{"compound": "N substituting for O near the a-Al₂O₃/a-InGaZnO₄ interface", "system": "distance from interface 1 into the amorphous InGaZnO₄: 6.5 Å", "method": "TASK", "remark": "one site in one model; a metastable level in HSE06; the glass itself may hold the carrier; includes a wider rearrangement of the stack; an unsure charge correction; its depth differs with its charge; the same calculation in HSE06 missed its lab check", "thermodynamic charge-state transition energy (+7/+6) measured from the valence band top of amorphous InGaZnO₄ [eV]": 1.54}